We ran ωB97M-V//ωB97X-D3(BJ) on the gas-phase dissociation dmae⁺ (rearranged) → (CH3)2NCH2CHO + H⁺ (parent molecule: 2-dimethylaminoethoxyl radical) (remark: not checked against measurements) and found that its dissociation energy at 0 K is 9.38 eV.

When a Zn atom (neighbours O at 1.93, 1.94, 1.94 and 2.33 Å; nearest metal Ga at 2.82 Å; 2.37 Å from the defect) at an O vacancy (charge +2; the missing O was bonded to 2 Ga and 1 Zn; nearest metals Ga at 2.1 Å, Zn at 2.4 Å, Zn at 3.1 Å, Ga at 3.2 Å and Zn at 3.5 Å) in amorphous In-Ga-Zn oxide (In:Ga:Zn = 1:1:2) is calculated with r2SCAN (remark: not checked against measurements; a learned potential made the glass; without the cell's charged background, about 0.2 eV higher per unit of positive charge; with the core hole its sign may differ), the initial-state Zn 1s binding-energy shift (relative to its element's mean in the defect-free film) is 0.68 eV and the initial-state Zn 1s binding-energy shift (relative to the same atom without the defect) is 0.76 eV.

We ran harmonic transition-state theory on RPBE//rev-vdW-DF2 on H$_2$O* + O* → 2 OH* on the Mo(111) surface and found that its log10 of the backward rate constant in s⁻¹ (300 °C, per site at unit coverages) is 8.9.

We ran r2SCAN on V$_{O}$ in c-In$_2$O$_3$ (total spin moment of 0 μB in the +2 charge state and 1 μB in the +1 charge state) (remark: one charge would lose its carrier to a band; from an extrapolated curve; such barriers missed their lab check, and real ones can be far lower) and found that its classical capture barrier from the configuration-coordinate curves (electron capture at charge +2) is 0.09 eV and its Marcus capture barrier (electron capture at charge +2) is 0.10 eV.

We ran rev-vdW-DF2//r2SCAN+rVV10 on the reaction CF3COOH → C2HO2F3(CH3)* (in which the surface's Si-C bond parts, with what it took from the surface in brackets) on methylated a-SiO$_2$ representing SiOCH, with surface densities of 2.8 nm⁻² for Si-CH$_3$ and 1.4 nm⁻² for OH (1.45 nm² of surface per supercell) (remark: not checked against measurements; one patch of a glass that a learned potential made; the slab may have a lower form) and found that its reaction energy (from the separated reactants to the adsorbed products) is -1.47 eV.

When Al$_{Si}$–Au$_{Si}$ in Si (total spin moment of 1 μB in the -1 charge state and 0 μB in the -2 charge state) is calculated with HSE06 (remark: such values missed their lab check), the emission width at 0 K (hole capture at charge -2) is 0.10 eV.

We ran r2SCAN on H at an interstitial site in low-density amorphous InGaZnO$_4$, ρ = 4.75 g cm⁻³ (remark: a learned potential made the glass; not checked against measurements; leaves out levels buried in the valence band; some of its traps are shallow in r2SCAN, and may ionise in a larger cell) and found that its standard deviation over sites of the filled Kohn-Sham defect level (charge -1, as a hydroxyl beside two trapped electrons) is 0.33 eV.

When a 2-atom Rh cluster on θ-TaN(0001), with a full layer of NH in the places of the next N (unreacted with the surface) is calculated with r2SCAN+rVV10 (remark: this method missed its lab check; rests on an intact structure that is metastable against reacting with the surface; the program warned about an electronic state; the slab's magnetism may be an artefact; an idealized termination), the energy of the heaped or upright form less the flat-lying form is 0.18 eV.

When Ni-terminated δ-Ni$_2$Si(100) with F substituted for one Si atom 3.5 Å below the surface (axis convention b < a < c) is calculated with rev-vdW-DF2, the height of F above the clean surface's top atoms is -3.47 Å, the displacement of F from the lattice site is 0.41 Å, the distance from F to the nearest Ni is 2.07 Å, the Bader charge of F is -0.72 e and the largest displacement of a host atom is 0.33 Å.

We ran HISS on an O vacancy near the interface of SiO2 on Si(001) under 1.5% biaxial tension (depth 2.7 Å from interface 1 into amorphous SiO$_2$, site bonded to 2 Si, E$_F$ at VBM(Si), relative to gas-phase O$_2$ molecules) (remark: one site in one model; not converged with the cell's size; not checked against measurements) and found that its formation energy (charge +2) is 9.05 eV.

We ran transition-state theory on rev-vdW-DF2//r2SCAN+rVV10 (no better than guessing on published processes) on the initial uptake of Mo(CO)6 with no inhibitor on adsorbate-free W(110) against non-crystalline Si$_3$N$_4$ with 4.3 NH$_2$ and 4.3 NH per square nanometre (under 10 Pa of precursor) (remark: this method missed its lab check on sticking probabilities; first steps on ideal surfaces, not a film's selectivity; one patch of a glass that a learned potential made; the slab has a lower form; this approach missed its lab check on selectivity; uptake on W(110) may be too high) and found that its log10 of the uptake rate on W(110) over that on Si3N4 (150 °C) is 13.2, its log10 of the uptake rate on W(110) over that on Si3N4 (250 °C) is 11.5 and its log10 of the uptake rate on W(110) over that on Si3N4 (350 °C) is 10.3.

When the reaction ScCl$_3$(PH$_3$)(g) → ScCl$_2$(PH$_3$)(g) + Cl(g) is calculated with B2GP-PLYP-D3(BJ)//ωB97X-D3(BJ) (remark: not checked against measurements), the bond dissociation energy at 0 K is 5.40 eV.